{"formula": "Be4CdTe5", "sg": "I-4, tetragonal", "case": "temperature: 900, bands: hse06, doping: 19", "xc": "Boltzmann transport at a constant relaxation time (r2SCAN's bands fitted to HSE06's, with spin-orbit coupling)", "n-type Seebeck coefficient S (10¹⁹ cm⁻³, 900 K, CRTA) [uV/K]": -466, "conductivity mass of electrons (n = 10¹⁹ cm⁻³, T = 900 K) [mₑ]": 0.52, "complexity factor at 900 K under 10¹⁹ cm⁻³ electron doping": 3.7, "maximum n-type power factor at 900 K (τ = 10 fs) [μW/(cm K²)]": 55.1, "n-type PF_max (best axis, 900 K, τ = 10 fs) [μW/(cm K²)]": 71.0, "thermoelectric power factor (PF) anisotropy ratio, best/worst axis, with electron doping optimized for the best axis (T = 900 K)": 1.6}
{"formula": "InGa2Te3", "sg": "C2/m", "case": "temperature: 900, bands: hse06, doping: 19", "xc": "Boltzmann transport at a constant relaxation time (r2SCAN's bands fitted to HSE06's, with spin-orbit coupling)", "n-type Seebeck coefficient S (10¹⁹ cm⁻³, 900 K, CRTA) [uV/K]": -427, "conductivity mass of electrons (n = 10¹⁹ cm⁻³, T = 900 K) [mₑ]": 0.49, "complexity factor at 900 K under 10¹⁹ cm⁻³ electron doping": 2.6, "maximum n-type power factor at 900 K (τ = 10 fs) [μW/(cm K²)]": 47.4, "n-type PF_max (best axis, 900 K, τ = 10 fs) [μW/(cm K²)]": 70.2, "thermoelectric power factor (PF) anisotropy ratio, best/worst axis, with electron doping optimized for the best axis (T = 900 K)": 2.7}
{"formula": "BeCd4Te5", "sg": "I-4, tetragonal", "case": "temperature: 900, bands: hse06, doping: 19", "xc": "Boltzmann transport at a constant relaxation time (r2SCAN's bands fitted to HSE06's, with spin-orbit coupling)", "n-type Seebeck coefficient S (10¹⁹ cm⁻³, 900 K, CRTA) [uV/K]": -190, "conductivity mass of electrons (n = 10¹⁹ cm⁻³, T = 900 K) [mₑ]": 0.16, "complexity factor at 900 K under 10¹⁹ cm⁻³ electron doping": 0.8, "maximum n-type power factor at 900 K (τ = 10 fs) [μW/(cm K²)]": 6.7, "n-type PF_max (best axis, 900 K, τ = 10 fs) [μW/(cm K²)]": 6.8, "thermoelectric power factor (PF) anisotropy ratio, best/worst axis, with electron doping optimized for the best axis (T = 900 K)": 1.0}
{"formula": "wolframite-type WZnO4", "case": "temperature: 900, bands: hse06, doping: 19", "xc": "Boltzmann transport at a constant relaxation time (r2SCAN's bands fitted to HSE06's, with spin-orbit coupling)", "n-type Seebeck coefficient S (10¹⁹ cm⁻³, 900 K, CRTA) [uV/K]": -517, "conductivity mass of electrons (n = 10¹⁹ cm⁻³, T = 900 K) [mₑ]": 2.20, "complexity factor at 900 K under 10¹⁹ cm⁻³ electron doping": 0.8, "maximum n-type power factor at 900 K (τ = 10 fs) [μW/(cm K²)]": 22.4, "n-type PF_max (best axis, 900 K, τ = 10 fs) [μW/(cm K²)]": 25.5, "thermoelectric power factor (PF) anisotropy ratio, best/worst axis, with electron doping optimized for the best axis (T = 900 K)": 1.4}
{"formula": "In4P6S18", "sg": "P21/c, monoclinic", "case": "temperature: 900, bands: hse06, doping: 19", "xc": "Boltzmann transport at a constant relaxation time (r2SCAN's bands fitted to HSE06's, with spin-orbit coupling)", "n-type Seebeck coefficient S (10¹⁹ cm⁻³, 900 K, CRTA) [uV/K]": -368, "conductivity mass of electrons (n = 10¹⁹ cm⁻³, T = 900 K) [mₑ]": 0.82, "complexity factor at 900 K under 10¹⁹ cm⁻³ electron doping": 0.6, "maximum n-type power factor at 900 K (τ = 10 fs) [μW/(cm K²)]": 10.7, "n-type PF_max (best axis, 900 K, τ = 10 fs) [μW/(cm K²)]": 19.5, "thermoelectric power factor (PF) anisotropy ratio, best/worst axis, with electron doping optimized for the best axis (T = 900 K)": 4.5}